Computed values

At the rev-vdW-DF2 level, Cd3Se2SnTe2 (space group P4mm, #99) ([110] axis strained uniaxially by +1.6%) shows a mean transverse strain of -0.368 %.
According to PBE+D3(BJ), PtSe6Sn2 (space group P-3m1, #164) ([11-20] axis strained uniaxially by -1.2%) has a mean transverse strain of 0.450 %.